{"formula": "hafnium zirconium oxide (HfZrO₄)", "sg": "Pc", "case": "defect pair of Mg on the Hf site and N on the O site (MgHf–NO), polar orthorhombic, layer-by-layer Hf/Zr ordering on (001), defect charge +2, total spin 1/2, O site (nearest neighbors: 2 Hf + 1 Zr, avg. 2.11 Å), defect point group ≈ C1", "xc": "r²SCAN on HSE06 geometries", "net spin on all the Hf atoms [electrons]": 0.01, "net spin on all the Mg atoms [electrons]": 0.00, "net spin on all the N atoms [electrons]": 0.58, "net spin on all the O atoms [electrons]": 0.39, "net spin on all the Zr atoms [electrons]": 0.02}
{"formula": "substitutional Zn on the Ta site in amorphous Ta₅₀C₂₅N₂₅", "case": "site average", "xc": "PBEsol on r²SCAN geometries", "remark": "not checked against measurements; a learned potential made the glass", "substitution energy (against bulk Zn and bulk Ta) [eV]": 2.20}
{"formula": "gas-phase ligand exchange Co(Me-amd)2 + Zn(C2H5)2 → Co(Me-amd)(C2H5) + Zn(Me-amd)(C2H5)", "case": "Me-amd: N,N'-dimethylacetamidinate", "xc": "collision-limit rate theory on PW6B95-D3(BJ)//ωB97X-D3(BJ)", "remark": "not checked against measurements; no saddle was found, and the real rate may be far lower; a ground state's spin is unsure", "log10 of an upper bound on the rate constant in cm³ molecule⁻¹ s⁻¹ (100 °C, high-pressure limit)": -16.9, "log10 of an upper bound on the rate constant in cm³ molecule⁻¹ s⁻¹ (200 °C, high-pressure limit)": -15.1, "log10 of an upper bound on the rate constant in cm³ molecule⁻¹ s⁻¹ (300 °C, high-pressure limit)": -13.9, "log10 of an upper bound on the rate constant in cm³ molecule⁻¹ s⁻¹ (400 °C, high-pressure limit)": -13.0}
{"formula": "a single Au adatom on monolayer 1T-SnS2", "xc": "transition-state theory on r²SCAN+rVV10", "remark": "this method missed its lab check on barriers; may depend on the cell and k-mesh", "rate per path of hopping in the easiest direction (25 °C) [s⁻¹]": 120, "rate per path of hopping in the easiest direction (100 °C) [s⁻¹]": 17000, "rate per path of hopping in the easiest direction (250 °C) [s⁻¹]": 4.8e+06, "rate per path of hopping in the easiest direction (400 °C) [s⁻¹]": 1.1e+08}
{"formula": "an O vacancy near the interface of amorphous La2O3 on amorphous HfO2", "case": "0.5 Å into the amorphous HfO2 from interface 1, total charge 0, reaction: the O vacancy + H2 → 2 H on its cations", "xc": "RPBE + transition-state theory with a kT/h prefactor", "remark": "one path at one site in one model; may include a change elsewhere in the stack; a lower spin state wasn't relaxed; not checked against measurements", "log10 of the zero-point-corrected reverse rate per second (at 125 °C)": -27.3, "log10 of the zero-point-corrected reverse rate per second (at 400 °C)": -10.6}
{"formula": "a-Al₂O₃ on a-In₃GaZn₂O₈", "case": "O atom (bonded to 1 C at 1.30 Å and 1 In at 2.22 Å with an angle of 110°; bonded to the added C; 1.4 Å into the amorphous In3GaZn2O8 from the interface) at C on O's site with added H (charge +7; 0.6 Å into the amorphous In3GaZn2O8 from the interface) in a stack", "xc": "PBEsol ΔSCF on HSE06 geometries", "remark": "atoms' shifts narrowly missed their lab check; one small model of the interface; includes a wider rearrangement of the stack; an unsure alignment; atoms move off their sites", "core-level O 1s binding-energy shift (relative to the mean line inside the amorphous In3GaZn2O8 without the defect) [eV]": 2.32, "initial-state part of the O 1s shift (relative to the mean line inside the amorphous In3GaZn2O8 without the defect) [eV]": 1.21, "final-state (screening) part of the O 1s shift (relative to the mean line inside the amorphous In3GaZn2O8 without the defect) [eV]": 1.11}
{"formula": "sphalerite ZnSe", "case": "P on the Se site (PSe), charge-state-specific ground-state geometry", "xc": "r2SCAN", "remark": "not checked against measurements", "lowest principal value of the elastic dipole (positive if it expands the crystal) (charge +1, Fermi level at the valence band top) [eV]": 1.4, "middle principal value of the elastic dipole (positive if it expands the crystal) (charge +1, Fermi level at the valence band top) [eV]": 7.1, "highest principal value of the elastic dipole (positive if it expands the crystal) (charge +1, Fermi level at the valence band top) [eV]": 10.0}
{"formula": "initially unpassivated GaAs(110) with hydrogen adsorbed to an areal density of 13.3 atoms/nm²", "case": "removal of one surface atom as AsH3(g), cell area 1.35 nm²", "xc": "r²SCAN+rVV10", "remark": "not checked against measurements; a rebuilt layer, which a real surface needn't reach; an upper bound", "removal energy (at the easiest site found, with any ligands taken from the surface) [eV]": 0.35}
{"formula": "P substituting for Si at the (114)[1-10] symmetric tilt grain boundary in C11b MoSi2", "case": "substituting for Si 1.6 Å from the boundary plane, one solute atom per 0.81 nm²", "xc": "r2SCAN", "remark": "not checked against measurements", "segregation energy from a substitutional site in bulk MoSi2 (negative if bound) [eV]": -0.15}
{"formula": "cubic In₂O₃", "case": "defect pair of Mg on the In site and N on the O site (MgIn–NO), charge +1, spin 1/2, on the In site with 6 O at a mean 2.19 Å, about C1 symmetry, nucleus: O with 4 In at 2.14 to 2.24 Å, 2.72 Å from the atom with the most spin", "xc": "HSE06", "net p spin on the atom (in its PAW sphere) [electrons]": 0.029}
{"formula": "HfO₂ (polar orthorhombic Pca2₁) doped with La on 6.25% of the cation sublattice and charge-balanced by vacancies on 1.56% of O sites", "case": "(111) film, equibiaxial strain -3%, one SQS realization (Hf₃₀La₂O₆₃), lowest unconstrained path found for polarization switching in 32 f.u.", "xc": "HSE06 on r²SCAN+rVV10 geometries", "calculated band gap (at the transition state) [eV]": 4.83}
{"formula": "α-quartz SiO₂(0001) surface with 9.7 geminal OH groups per nm²", "case": "etch step (*O)2SiCl2 + HCl(g) → (*O)SiCl3 + *OH (HCl breaking the Si-O back bond), in-plane cell area of 1.44 nm²", "xc": "r²SCAN+rVV10", "highest occupied level of the slab (before the step, relative to vacuum) [eV]": -8.15, "lowest unoccupied level of the slab (before the step, relative to vacuum) [eV]": -1.89, "change in the cell's outward dipole (with the products adsorbed, from the surface before the step) [e Å]": -0.08}
{"formula": "hydroxylated α-Al₂O₃(0001) surface with 15.3 bridging OH groups per nm²", "case": "C atom (bonded to 2 H, O and C; C-O 1.41 Å, C-C 1.52 Å; one of 3 alike) of intact adsorbed Ti(OEt)4, surface coverage 0.73 nm⁻²", "xc": "r²SCAN on r²SCAN+rVV10 geometries", "Bader charge of C (ground state) [e]": 0.54, "Bader charge of C (with the core hole, counting its charge) [e]": -0.54, "adsorbate's gain of Bader electrons with the core hole (which overstates the charge transfer)": 0.09}
{"formula": "wurtzite AlN", "case": "Zr on the Al site (ZrAl), charge 0, spin 1/2, about Cs symmetry, nucleus: Al with 4 N at 1.87 to 1.91 Å, 3.3 Å from the atom with the most spin", "xc": "HSE06", "remark": "the isotropic part lacks core polarization", "isotropic ²⁷Al hyperfine coupling a [MHz]": 18.6, "axial ²⁷Al hyperfine coupling b (A∥ = a + 2b) [MHz]": 1.54}
{"formula": "amorphous Ga-Zn oxide (Ga:Zn = 2:1)", "case": "Ga atom (bonded to 5 O; to 4 O without the defect; 2.59 Å from the defect) at interstitial H (charge +1; as a hydroxyl; nearest metals Ga at 2.4 Å, Zn at 2.5 Å, Ga at 2.6 Å, Ga at 3.0 Å and Ga at 3.1 Å)", "xc": "r2SCAN", "remark": "not checked against measurements; a learned potential made the glass; without the cell's charged background, about 0.2 eV higher per unit of positive charge; with the core hole its sign may differ", "initial-state Ga 1s binding-energy shift (relative to its element's mean in the defect-free film) [eV]": 0.65, "initial-state Ga 1s binding-energy shift (relative to the same atom without the defect) [eV]": 0.39}
{"formula": "m-HfO₂(001), bare and reconstructed, then with O replaced by 2 F at 2.8 per nm²", "case": "recoil ejection of Hf from the surface, one trajectory following a 17.24 eV push of Hf directly away from the surface along its normal, 4 Hf-O and 2 Hf-F bonds holding it, 1.21 Å beneath the uppermost atom, 1.06 nm² cell at 0 K", "xc": "r²SCAN molecular dynamics", "angle of its flight from the normal (as the HfF2O comes clear) [degrees]": 24, "kinetic energy of its lateral motion (as the HfF2O comes clear) [eV]": 0.35, "kinetic energy of its rotation and vibration (as the HfF2O comes clear) [eV]": 1.58, "kinetic energy of the slab (as the HfF2O comes clear) [eV]": 2.28, "largest displacement in the slab (as the HfF2O comes clear) [Å]": 0.58}
{"formula": "beta-Ga₂O₃", "case": "defect pair of C on the O site and Mg on the Ga site (CO–MgGa), charge +2, spin 1/2, on the O site with 3 Ga at a mean 1.91 Å and the Ga site with 6 O at a mean 2.00 Å, about C1 symmetry, nucleus: C with 2 O at 1.37 to 1.40 Å and 1 Ga at 2.01 Å, part of the defect and with the most spin", "xc": "r²SCAN on HSE06 geometries", "remark": "in a test radical the isotropic part was over 25% off the all-electron value", "isotropic ¹³C hyperfine coupling a [MHz]": 191, "axial ¹³C hyperfine coupling b (A∥ = a + 2b) [MHz]": 73.2}
{"formula": "shorted metal-ferroelectric-metal structure of Pca2_1 Hf₀.₅Zr₀.₅O₂(001) with O-terminated IrO₂(100) as top and bottom electrodes", "case": "8 cation planes thick, ordered alloy, rutile IrO2 strained to fit the film, abrupt single-domain model, polarization counted from cubic fluorite, with 1/2 O added and 1/2 H added for each outermost cation at its top interface, polarized away from the top interface", "xc": "TASK on r²SCAN+rVV10 geometries", "remark": "the same calculation in HSE06 missed its lab check", "electron barrier (interface that the polarization points away from) [eV]": 4.42, "electron barrier (interface that the polarization points toward) [eV]": 2.10, "hole barrier (interface that the polarization points away from) [eV]": 0.93, "hole barrier (interface that the polarization points toward) [eV]": 3.25}
{"formula": "wurtzite GaN", "case": "defect pair of As on the N site and F on the N site (AsN–FN), charge +1, spin 1/2, about C1 symmetry, nucleus: Ga with 4 N at 1.94 to 1.96 Å, 3.15 Å from the atom with the most spin", "xc": "DD-PBE0 on HSE06 geometries", "remark": "this charge is never the stable one; the isotropic part lacks core polarization", "isotropic ⁶⁹Ga hyperfine coupling a [MHz]": 46.9, "axial ⁶⁹Ga hyperfine coupling b (A∥ = a + 2b) [MHz]": 3.15}
{"formula": "non-crystalline In–Ga–Zn oxide with [In]:[Ga]:[Zn] = 5:1:6", "case": "Zn atom (bonded to 4 O; to 5 O without the defect; 2.68 Å from the defect) at an O vacancy with one H 2.7 Å away (charge -1; as H on metal; the missing O was bonded to 2 In and 2 Zn; the metals nearest to the vacant site are In at 1.7 Å, Zn at 1.9 Å, In at 2.0 Å, Zn at 2.7 Å and Ga at 3.6 Å)", "xc": "LAK on r²SCAN geometries", "remark": "such values missed their lab check; a learned potential made the glass; it may ionize in a larger cell; metals trap two of the electrons, and in HSE06 such forms are almost never as stable as charge +1", "quadrupole coupling C_Q of ⁶⁷Zn [MHz]": -18.9}
{"formula": "gaseous MnCp(CO)(SMe2)", "case": "name: carbonyl(cyclopentadienyl)(dimethyl sulfide)manganese", "xc": "ωB97M-V//ωB97X-D3(BJ)", "electronic energy of the quintet relative to the triplet [eV]": 0.29}
{"formula": "amorphous Ga-Zn oxide (Ga:Zn = 1:1)", "case": "O atom (bonded to 2 Ga and 2 Zn; 3.16 Å from the defect) at an O vacancy holding two H (charge +2; as one H on metal and a hydroxyl; the missing O was bonded to 2 Ga and 1 Zn; nearest metals Ga at 1.5 Å, Zn at 2.4 Å, Ga at 2.5 Å, Zn at 3.1 Å and Zn at 3.3 Å)", "xc": "r2SCAN", "remark": "such values missed their lab check; a learned potential made the glass", "quadrupole coupling C_Q of ¹⁷O [MHz]": -2.84, "field-gradient asymmetry η": 0.28}
{"formula": "rutile TiO₂", "case": "Rh on the Ti site (RhTi), charge 0, spin 1/2, about C2h symmetry, nucleus: O with 2 Ti at 1.93 to 1.98 Å and 1 Rh at 1.98 Å, 1.98 Å from the atom with the most spin, mean of 2 alike", "xc": "r²SCAN on HSE06 geometries", "remark": "in a test radical the isotropic part was over 25% off the all-electron value", "isotropic ¹⁷O hyperfine coupling a [MHz]": -6.87, "axial ¹⁷O hyperfine coupling b (A∥ = a + 2b) [MHz]": -9.33}
{"formula": "monolayer AlGaSSe₂ in the α-In₂Se₃ structure (bottom to top: Se-Al-S-Ga-Se)", "case": "the polar form is the one with its fourfold metal below, in a form with sixfold metals and the middle anion off-centre, on the polar form's lattice", "xc": "PBEsol", "remark": "not checked against measurements", "energy relative to the polar form [meV per 5-atom cell]": 11.58}
{"formula": "zinc-blende SiGe", "case": "Au on the Si site (AuSi), chemically ordered alloy, total spin moment of 2 μ_B in the +1 charge state and 1 μ_B in the 0 charge state", "xc": "DD-r²SCAN", "remark": "the spin is unsure; a lower electronic state was found; such values missed their lab check", "emission width at 0 K (electron capture at charge +1) [eV]": 0.08}
{"formula": "N_O near the interface of the SiO₂-capped polar faces of Al₀.₂₅Ga₀.₇₅N", "case": "Al₀.₂₅Ga₀.₇₅N(0001̄)/a-SiO₂, N face, interface 2, 1.2 Å into a-SiO₂, site coordinated by 2 Si", "xc": "HSE06", "remark": "one site in one model", "net spin moment (charge state +2) [μB]": 1, "length of the N atom's shortest bond, to N (charge state +2) [Å]": 1.370, "intrinsic atomic orbital (IAO) charge of the N atom (charge state +2) [e]": -0.44, "largest Hirshfeld spin of one atom, on N (charge state +2) [μB]": 0.50}
{"formula": "[SbF₄(OH)]²⁻(aq)", "case": "distorted square-pyramidal geometry, singlet state", "xc": "B3LYP-D4/C-PCM with no outer waters", "highest harmonic wavenumber [cm-1]": 3770}
{"formula": "bare Co(0001)", "case": "B atom (in B2H5; bonded to 3 H and B, and to 3 Co of the surface) of the adsorbed product of the step B2H6 → H* + B2H5* (B2H6 dissociates at its B-H bond), coverage 1.19 per nm²", "xc": "RPBE ΔSCF on r²SCAN+rVV10 geometries", "remark": "not checked against measurements; the product may have lower forms", "core-level B 1s binding-energy shift (relative to B bonded to 4 H and B in gaseous B2H6, after adding the adsorbate-free surface's work function) [eV]": -2.42}
{"formula": "gas-phase dissociative electron attachment e⁻ + Pt(OH)(dmap) → Pt(dmap)⁻ (rearranged) + OH", "case": "dmap: 1-dimethylamino-2-propoxo", "xc": "PBE0-D3(BJ)//ωB97X-D3(BJ)", "remark": "not checked against measurements", "thermochemical threshold energy at 0 K [eV]": 2.73}
{"formula": "Cu", "sg": "Fm-3m", "case": "cleavage through a sheet of interstitial B in the (111) plane, 4.52 B per nm² or 1 per 4 primitive cells of the plane, neutral cell, cut between atomic planes 2.06 Å apart", "xc": "r2SCAN", "remark": "not checked against measurements; a lower form of the guests in the crystal wasn't tried", "change in the relaxed work of separation per B atom (its segregation energy from the crystal to the new surface, negative if it embrittles) [eV]": -0.31, "relative change in the relaxed work of separation (from the pure crystal's) [%]": -7.2}
{"formula": "single O vacancy near where noncrystalline Al₂O₃ meets the (001) face of SnO", "case": "layer: amorphous Al₂O₃, distance from interface 2: 1.5 Å, bonded atoms: 3 Al", "xc": "TASK", "remark": "one site in one model; a lower structure may be missing; the same calculation in HSE06 missed its lab check", "effective correlation energy U (charge +1) [eV]": 0.10}
{"formula": "the reaction HCOOH* → HCOO* + H* on Mo(321) precovered with 1.2 C6H6 per nm²", "case": "1.67 nm² cell", "xc": "harmonic transition-state theory on RPBE//rev-vdW-DF2", "log10 of the forward rate constant in s⁻¹ (200 °C)": 4.4, "log10 of the forward rate constant in s⁻¹ (300 °C)": 5.8, "log10 of the forward rate constant in s⁻¹ (400 °C)": 6.8, "log10 of the backward rate constant in s⁻¹ (300 °C, per site at unit coverages)": -7.3}